Computed values

Formula	Case	Method	Remark	Result
layer of I adatoms on the (110) surface of NiAl with mixed Al-Ni termination	0.94 nm² cell	r²SCAN+rVV10//rev-vdW-DF2	not checked against measurements	mean formation energy per adsorbate (7.5 per nm², against I2(g)) -1.53 eV; mean formation energy per adsorbate (8.5 per nm², against I2(g)) -1.40 eV
adlayer of acac on Si-terminated PtSi(011) (axes b < a < c)	1.58 nm² cell, acac: acetylacetonate	rev-vdW-DF2	not checked against measurements; the surface itself rearranges; a forced packing, past saturation	mean formation energy per adsorbate (5.1 per nm², against CH4(g), H2O(g) and H2(g)) 4.52 eV
cyclopentadienyl (Cp) adlayer on Al/Rh-terminated RhAl(110)	1.77 nm² cell	r²SCAN+rVV10//rev-vdW-DF2	not checked against measurements	mean formation energy per adsorbate (4.0 per nm², against CH4(g) and H2(g)) 5.85 eV
(CH3)3CN-covered Mo(321)	1.11 nm² cell	rev-vdW-DF2	not checked against measurements	mean formation energy per adsorbate (0.9 per nm², against CH4(g), NH3(g) and H2(g)) 0.81 eV; mean formation energy per adsorbate (1.8 per nm², against CH4(g), NH3(g) and H2(g)) 0.80 eV; mean formation energy per adsorbate (2.7 per nm², against CH4(g), NH3(g) and H2(g)) 0.85 eV; mean formation energy per adsorbate (3.6 per nm², against CH4(g), NH3(g) and H2(g)) 0.96 eV; mean formation energy per adsorbate (4.5 per nm², against CH4(g), NH3(g) and H2(g)) 1.53 eV